At the r2SCAN meta-GGA level, TiSiC2 (No. 160) (-1% uniaxial strain along [0001]) shows a strain-induced change in total energy of 1.314 meV atom⁻¹ and a uniaxial stress (+ tensile, − compressive) of -3.471 GPa. According to SevenNet-l3i5+D3(BJ) (machine-learned potential), PtHf2Se3STe2 (No. 8) (+3% biaxial strain in the (001) plane) has a strain-induced change in total energy of 11.46 meV atom⁻¹ and a ⟨σ∥⟩ (tension positive) of 2.475 GPa. At the DFT (PBEsol) level, Zn2Mg3S3Se2 (No. 160) (-2.25% uniaxial strain along [1-100]) shows a strain-induced change in total energy of 2.179 meV atom⁻¹ and a uniaxial stress (+ tensile, − compressive) of -1.355 GPa. According to r2SCAN+D4, Al2BiLaO6 (No. 146) (+3% biaxial strain in the (0001) plane) has a strain-induced change in total energy of 25.90 meV atom⁻¹ and a ⟨σ∥⟩ (tension positive) of 12.12 GPa. According to DFT (PBEsol), Sr2GeO4 (No. 139) (+1% biaxial strain in the (001) plane) has a strain-induced change in total energy of 1.596 meV atom⁻¹ and a ⟨σ∥⟩ (tension positive) of 2.178 GPa. According to PET-OMAD-S+D3(BJ) (machine-learned potential), ordered Al0.5Ga0.5N (No. 160) (+1.6% biaxial strain in the (0001) plane) has a strain-induced change in total energy of 7.519 meV atom⁻¹ and a ⟨σ∥⟩ (tension positive) of 6.803 GPa. According to DFT (PBEsol), beta-Si3N4 (+1% biaxial strain in the (0001) plane) has a strain-induced change in total energy of 3.558 meV atom⁻¹ and a ⟨σ∥⟩ (tension positive) of 5.388 GPa. At the PET-OMAD-S+D3(BJ) (machine-learned potential) level, 3R-In2ZnS4 (+1% biaxial strain in the (0001) plane) shows a strain-induced change in total energy of 1.503 meV atom⁻¹ and a ⟨σ∥⟩ (tension positive) of 1.095 GPa. At the MACE-MPA-0 (machine-learned potential) level, NbO-type WN (-1% biaxial strain in the (001) plane) shows a strain-induced change in total energy of 4.219 meV atom⁻¹ and a ⟨σ∥⟩ (tension positive) of -5.856 GPa. According to r2SCAN+D4, Lu2Ba2O5 (No. 123) (+3% biaxial strain in the (001) plane, other dimensions held) has a strain-induced change in total energy of 27.04 meV atom⁻¹ and a ⟨σ∥⟩ (tension positive) of 7.897 GPa. At the DFT (PBEsol) level, ordered Ga0.2Al0.8N (No. 44) (+1% uniaxial strain along [100]) shows a strain-induced change in total energy of 0.943 meV atom⁻¹ and a uniaxial stress (+ tensile, − compressive) of 2.961 GPa. At the DFT-LDA level, scheelite-type YVO4 (I41/a) (-1% uniaxial strain along [001]) shows a strain-induced change in total energy of 0.648 meV atom⁻¹ and a uniaxial stress (+ tensile, − compressive) of -1.857 GPa. According to r2SCAN meta-GGA, Al2CuAgTe4 (No. 82) (+3% biaxial strain in the (100) plane, other dimensions held) has a strain-induced change in total energy of 17.09 meV atom⁻¹ and a ⟨σ∥⟩ (tension positive) of 2.939 GPa. According to MACE-MPA-0 (machine-learned potential), Al2NiMo (No. 225) (+1% biaxial strain in the (001) plane) has a strain-induced change in total energy of 1.540 meV atom⁻¹ and a ⟨σ∥⟩ (tension positive) of 1.891 GPa. At the PET-MAD-S 1.6 (machine-learned potential) level, YSeO3F (No. 11) (+0.75% uniaxial strain along [100]) shows a strain-induced change in total energy of 0.422 meV atom⁻¹ and a uniaxial stress (+ tensile, − compressive) of 1.078 GPa. At the MACE-MPA-0+D3(BJ) (machine-learned potential) level, ZrS3 (No. 11) (+0.75% uniaxial strain along [100]) shows a strain-induced change in total energy of 0.394 meV atom⁻¹ and a uniaxial stress (+ tensile, − compressive) of 0.801 GPa.